* cubic Y2O3 (space group Ia-3), Ge(Y)-Hf(Y) pair, charge -1, spin 1/2, on the Y site with 6 O at a mean 2.28 Å and the Y site with 6 O at a mean 2.28 Å, about C1 symmetry, nucleus: Y with 6 O at 2.20 to 2.35 Å, 3.42 Å from the atom with the most spin: DD-PBE0 on HSE06 geometries (remark: the isotropic part lacks core polarization) isotropic part of the ⁸⁹Y hyperfine tensor -9.44 MHz, Y-89 axial HFCC b (A∥ = a_iso + 2b) -1.65 MHz
* monoclinic HfO2 (space group P21/c), Y on Hf's site next to interstitial Li, charge +1, spin 1/2, about C1 symmetry, nucleus: Y with 7 O at 2.16 to 2.35 Å, part of the defect, 2.28 Å from the atom with the most spin: PBEsol on HSE06 geometries (remark: a lower, rearranged state exists; the isotropic part lacks core polarization) isotropic part of the ⁸⁹Y hyperfine tensor 2.63 MHz, Y-89 axial HFCC b (A∥ = a_iso + 2b) -0.14 MHz
* HfZrO4 (space group Pc), W on Hf's site next to Y on Hf's site, polar orthorhombic phase, Hf and Zr in alternate (001) planes, charge -1, spin 1, about C1 symmetry, nucleus: Y with 7 O at 2.16 to 2.35 Å, part of the defect, 3.51 Å from the atom with the most spin: HSE06 (remark: hardly checked against measurements for such a metal; the isotropic part lacks core polarization) isotropic part of the ⁸⁹Y hyperfine tensor -1.96 MHz, Y-89 axial HFCC b (A∥ = a_iso + 2b) -0.18 MHz
* sapphire (Al2O3), Mg(Al)-Y(Al) pair, charge +2, spin 3/2, about C1 symmetry, nucleus: Y with 8 O at 2.07 to 3.00 Å, part of the defect, 3.05 Å from the atom with the most spin: DD-PBE0 on HSE06 geometries (remark: the isotropic part lacks core polarization) isotropic part of the ⁸⁹Y hyperfine tensor -6.88 MHz, Y-89 axial HFCC b (A∥ = a_iso + 2b) -1.20 MHz